First-principles data

compound  system  functional  remark  shortest Al–Ru bond length [Å]  maximum Al–Ru bond length [Å]  shortest Al–Al bond length [Å]  longest Al–Al bond [Å]  r(Al_surf–Cl_ads) [Å]
bare RuAl(110)  surface Al atom (bonded to 6 Ru and 4 Al, and to Cl of the adsorbate; level with the adsorbate-free surface's top heavy atom) beside reacted BCl3 (split into BCl2 (on Ru) and Cl (on Al and Ru)), coverage 1.00 per nm²  r2SCAN+rVV10  other products may be lower  2.51  2.65  2.88  2.99  2.44